Calculated properties

With ωB97X-D3(BJ), we obtain for the reactant complex of the gas-phase ligand exchange HfI4 + In(CH3)3 → Hf(CH3)I3 + In(CH3)2I (singlet) an In-I bond distance (bond that forms during the reaction) of 2.81 Å and a Mayer bond order of the In–I bond formed in the reaction of 0.53.